Simulation summary

Formula  Symmetry  System  lab value  Theory  Result
LiCd7  Fm-3m  -  -  phonons alone in r2SCAN, at 300 K  r2SCAN electron mean free path at 300 K, including any spin-orbit correction 10.3 nm; ρ<sub>ph</sub>(300 K) from r2SCAN with any SOC correction 10.51 μΩ·cm
YRh2Si  Fm-3m  -  -  r2SCAN, from the Fermi surface  average Drude plasma frequency 4.17 eV
ZnV<sub>2</sub>O<sub>6</sub>  Pbcn  -  -  DFT (r2SCAN)  lattice thermal conductivity along the most conductive direction at 300 K (BTE, r2SCAN) 4.37 W/(m·K)
CaSb<sub>3</sub>  P-1  -  -  r2SCAN+rVV10  magnetic moment 0.00 μB/atom
Hf3Te  I-4  -  -  DFT (r2SCAN)  mass density 12.51 g/cc; E<sub>hull</sub> (compound itself excluded from the hull) 41 meV atom⁻¹; cohesive energy E<sub>c</sub> 5.73 eV atom⁻¹; DOS(E<sub>F</sub>) 0.58 per eV per atom
chalcopyrite ZnSiAs2  I-42d  -  electronic permittivity = 10.475 (along c)  HSE06, on the structure from r2SCANh  ion-clamped dielectric constant from the HSE06 hybrid functional 10.21
MgHgSi2P4  I-4  temperature: 900, carriers: holes, doping: 19  -  DFT (r2SCAN)  longitudinal elastic modulus (AMSET input) 139 GPa
NaPtGaO<sub>4</sub>  Imma  -  -  DFT (r2SCAN)  calculated direct band gap 2.44 eV